{"formula": "o-Hf0.5Zr0.5O2 (Pca2₁, polar) with 1.56% of O sites vacant and uncompensated", "case": "(001) film at +2% biaxial strain, one quasi-random Hf16Zr16O63 cell, uniform polarization reversal through the tetragonal structure", "xc": "r2SCAN+rVV10", "remark": "not checked against measurements; the tetragonal structure is no minimum here, so the path may pass by others", "end-point energy difference of the switching path (final minus initial) at fixed dopant arrangement [meV per formula unit]": -0.4, "Ps along c (ΔP/2) [μC/cm2]": 47.5}
{"formula": "In-Zn-O in the amorphous phase (In:Zn at. ratio 1:1)", "case": "O atom (neighbours Zn at 2.04 Å (which has 4 O), Zn at 2.05 Å (4 O), Zn at 2.07 Å (4 O), In at 2.07 Å (4 O); 2.31 Å from the defect) at an O vacancy (charge +2; the missing O was bonded to 2 In and 2 Zn; nearest metals In at 2.1 Å, In at 2.2 Å, Zn at 2.4 Å, Zn at 2.7 Å and Zn at 3.3 Å)", "xc": "r²SCAN", "remark": "such values missed their lab check; a learned potential made the glass", "C_Q (e²qQ/h) of ¹⁷O [MHz]": -4.22, "EFG asymmetry parameter η": 0.18}
{"formula": "clean Cu(111)", "case": "reaction Cu(acac)2 → Cu(acac)* + acac* (dissociative adsorption), 0.88 nm² cell", "xc": "RPBE//r2SCAN+rVV10", "remark": "not checked against measurements; a bond of the adsorbed molecule has already changed", "binding energy before reaction (negative if bound) [eV]": 1.18}
{"formula": "HfO2", "sg": "P42/nmc", "case": "interstitial C", "xc": "DD-RSH-CAM", "remark": "a lower state may be missing; this method missed its lab check", "ε(2+/2−) − Ev [eV]": 4.49, "Ec − ε(2+/2−) [eV]": 2.86}
{"formula": "hexagonal VN", "sg": "P-6m2", "case": "Cd diffusion via vacancies, on V's site, paired with a vacancy of V", "xc": "r²SCAN", "remark": "not checked against measurements; a structure wasn't relaxed in its final electronic state", "impurity–vacancy binding energy (positive if attractive) [eV]": 0.70}
{"formula": "substrate-free Hf0.5Zr0.5O2 film 8 cation layers thick, cut parallel to the (110) plane of the monoclinic P21/c crystal", "case": "Hf and Zr in alternate planes, with 3 HCl taken up on each face per 38 Å² cell", "xc": "PBEsol on r2SCAN+rVV10 geometries", "remark": "not checked against measurements", "E_surf (mean of both faces, relative to the crystal and free HCl at 0 K) [J m-2]": -0.28, "relative energy ΔE taking the bulk m-phase (P21/c) and isolated HCl at 0 K as zero [meV per cation]": -83.7, "ΔE_bulk of the parent phase relative to the m-phase (P21/c) [meV per cation]": 0.1, "integral adsorption energy per HCl, starting from the uncovered film (negative for exothermic uptake) [eV]": -1.376}
{"formula": "α-Al2O3", "sg": "R-3c", "case": "Ca_Al–Cu_i, charge +2, spin 1, about C1 symmetry, nucleus: O with 1 Cu at 1.92 Å and 4 Al at 1.95 to 2.11 Å, 1.92 Å from the atom with the most spin", "xc": "DD-PBE0 on HSE06 geometries", "Fermi contact hyperfine coupling a_iso of ¹⁷O [MHz]": -20.2, "uniaxial hyperfine constant b of the oxygen-17 nucleus (A∥ = a + 2b) [MHz]": -15.0, "electric quadrupole interaction constant eQV_zz/h of O-17 [MHz]": -3.62, "Voronoi spin population of the atom [electrons]": 0.157}
{"formula": "hexagonal V2AlC", "sg": "P63/mmc", "case": "Cl bound to the V vacancy, Cl next to 3 V, one Al atom moved from its own site to a site of V, including the vacancy's formation, Cl taken from HCl with release of H2, removed V referred to the pure element", "xc": "r2SCAN+rVV10 on rescaled r2SCAN geometries", "remark": "not checked against measurements", "solution energy E_sol excluding zero-point energy [eV]": 4.30, "E_sol incl. r2SCAN ZPE [eV]": 4.30}
{"formula": "amorphous Ga-Zn oxide (Ga:Zn = 1:2)", "case": "O atom (bonded to 1 Ga and 2 Zn; 3.46 Å from the defect) at an O vacancy (charge 0; the missing O was bonded to 4 Zn; nearest metals Zn at 1.5 Å, Zn at 1.6 Å, Zn at 1.9 Å, Zn at 2.2 Å and Zn at 3.1 Å)", "xc": "HSE06 on r2SCAN geometries", "remark": "such values missed their lab check; a learned potential made the glass", "C_Q (e²qQ/h) of ¹⁷O [MHz]": 5.14}
{"formula": "zinc blende GaP", "sg": "F-43m", "case": "Te_P–V_Ga, charge +1, spin 3/2, about C3v symmetry, nucleus: P with 4 Ga at 2.35 to 2.38 Å, 6.68 Å from the atom with the most spin, mean of 3 alike", "xc": "PBEsol on HSE06 geometries", "remark": "the ground state is unsure; not a gapped ground state in this method", "Voronoi spin population of the atom [electrons]": 0.018}
{"formula": "In2O3(111) (bixbyite, clean surface)", "case": "Hf atom (in Cl3Hf; bonded to 3 Cl, and to 3 O of the surface) of reacted HfCl4 (split into Cl3Hf (on In and O) and Cl (on In)), coverage 0.56 per nm²", "xc": "PBEsol ΔSCF on r2SCAN+rVV10 geometries", "remark": "its lab check passed, but had no case like this; its calibration, in a metal, may not carry over; other products may be lower; less sure for a transition metal in a compound", "EB(Hf 4f7/2) (adsorbate-free surface E_vac = 0, calibrated to one experimental line) [eV]": 21.78}
{"formula": "a-HfO2/ML-WS2", "case": "Hf atom (bonded to 5 O at 1.99 to 2.18 Å and 1 Hf at 3.56 Å; 2.0 Å from the defect's centre; 5.1 Å into the amorphous HfO2 from the interface) at an O vacancy (charge +1; spin moment 1 μB; 3.2 Å into the amorphous HfO2 from the interface) in a stack", "xc": "PBEsol ΔSCF on HSE06+D3(BJ) geometries", "remark": "atoms' shifts narrowly missed their lab check; one small model of the interface; the mean of any spin-split line; the frozen core made Hf's shifts 21% too large in test molecules", "ΔBE (Hf 4f, same atom, with defect minus without) [eV]": 0.21}